Formula & Symmetry & System & Theory & Bromine Bader net charge at a total defect charge of +1 [e] \\
\hline
rhombohedral Bi$_2$Te$_3$ & R-3m & substitutional bromine impurity at the tellurium site, on the 3a site with 6 Bi neighbours at a mean 3.27 Å & r2SCAN+rVV10 & -0.64 \\